Computed values

We ran r²SCAN+rVV10//rev-vdW-DF2 on SiHCl₂ on Ni/Si-terminated NiSi(111) with 0.6 iPr-dad nm⁻² preadsorbed (1.54 nm² cell, iPr-dad: 1,4-diisopropyl-1,4-diazabutadiene) (remark: the same calculation in rev-vdW-DF2 missed its lab check on clean surfaces; the clean surface's cell may differ in width) and found that its change in adsorbate binding energy from the clean surface (positive = weakened, negative = strengthened) is -0.16 eV.
When SiH3N(CH3)2 adsorbed on Si-terminated CoSi2(111) precovered with 9.0 Cl per nm² (1.12 nm² cell) is calculated with rev-vdW-DF2 (remark: this method missed its lab check on clean surfaces; the surface itself rearranges; may include a further rebuilding of the surface; it binds differently on the clean surface), the change in adsorbate binding energy from the clean surface (positive = weakened, negative = strengthened) is 0.59 eV.
When N₂O(ads) on Ir(111) (1.9 CH3C5H4/nm² preadsorbed) (1.61 nm² cell) is calculated with r²SCAN+rVV10//rev-vdW-DF2 (remark: the same calculation in rev-vdW-DF2 missed its lab check on clean surfaces; the clean surface's cell may differ in width), the change in adsorbate binding energy from the clean surface (positive = weakened, negative = strengthened) is -0.30 eV.
We ran optB88-vdW//rev-vdW-DF2 on atomic N adsorbed on Ru(0001) precovered with 1.9 (Cp) per nm² (1.59 nm² cell) (remark: the same calculation in rev-vdW-DF2 missed its lab check on clean surfaces; the clean surface's cell may differ in width) and found that its change in adsorbate binding energy from the clean surface (positive = weakened, negative = strengthened) is 0.03 eV.
We ran optB88-vdW//rev-vdW-DF2 on CH3CH(CH3)OH adsorbed on Mo(110) precovered with 4.5 N(CH3)2 per nm² (1.12 nm² cell) (remark: the same calculation in rev-vdW-DF2 missed its lab check on clean surfaces; it binds differently on the clean surface) and found that its change in adsorbate binding energy from the clean surface (positive = weakened, negative = strengthened) is 0.63 eV.
When AlI₃ on Al/Ni-terminated NiAl(110) + 1.2 iPr-amd/nm² precoverage (1.64 nm² cell, iPr-amd: N,N'-diisopropylacetamidinate) is calculated with optB88-vdW//rev-vdW-DF2 (remark: the same calculation in rev-vdW-DF2 missed its lab check on clean surfaces; a bond is so stretched that an adsorbate may be little more than its pieces; an adsorbed state may be short-lived; it may split as it lands; the clean surface's cell may differ in width), the change in adsorbate binding energy from the clean surface (positive = weakened, negative = strengthened) is 0.25 eV.
We ran r²SCAN+rVV10//rev-vdW-DF2 on Ti(CH3CH(CH3)O)4 adsorbed on Si-terminated C54-TiSi2(111) precovered with 4.4 I per nm² (1.82 nm² cell) (remark: the same calculation in rev-vdW-DF2 missed its lab check on clean surfaces; it binds differently on the clean surface) and found that its change in adsorbate binding energy from the clean surface (positive = weakened, negative = strengthened) is 1.25 eV.
We ran RPBE//rev-vdW-DF2 on atomic H adsorbed on Al-terminated RuAl(100) precovered with 2.5 (EtCp) per nm² (1.61 nm² cell) (remark: the same calculation in rev-vdW-DF2 missed its lab check on clean surfaces; the layer rearranges into a higher form than its reference, and a lower one may exist; the search may have missed a lower arrangement of the layer; the clean surface was searched harder than the layer; the clean surface's cell may differ in width) and found that its change in adsorbate binding energy from the clean surface (positive = weakened, negative = strengthened) is 0.80 eV.
When atomic I adsorbed on Co/Si-terminated CoSi(100) precovered with 3.2 Me-amd per nm² (1.56 nm² cell, Me-amd: N,N'-dimethylacetamidinate) is calculated with r²SCAN+rVV10//rev-vdW-DF2 (remark: the same calculation in rev-vdW-DF2 missed its lab check on clean surfaces; the layer has a lower arrangement that the search missed; the slab's lower magnetic state isn't used; the clean surface's cell may differ in width), the change in adsorbate binding energy from the clean surface (positive = weakened, negative = strengthened) is 0.04 eV.
When MoH2Cp2 adsorbed on Si-terminated tetragonal MoSi2(112) precovered with 4.8 CH3 per nm² (1.65 nm² cell) is calculated with r²SCAN+rVV10//rev-vdW-DF2 (remark: the same calculation in rev-vdW-DF2 missed its lab check on clean surfaces; an adsorbed state may be short-lived; it binds differently on the clean surface), the change in adsorbate binding energy from the clean surface (positive = weakened, negative = strengthened) is 0.95 eV.
We ran optB88-vdW//rev-vdW-DF2 on CH₂OH(ads) on Rh(211) (1.7 CH3C5H4/nm² preadsorbed) (1.78 nm² cell) (remark: the same calculation in rev-vdW-DF2 missed its lab check on clean surfaces; the layer has a lower arrangement that the search missed; the clean surface's cell may differ in width) and found that its change in adsorbate binding energy from the clean surface (positive = weakened, negative = strengthened) is 0.06 eV.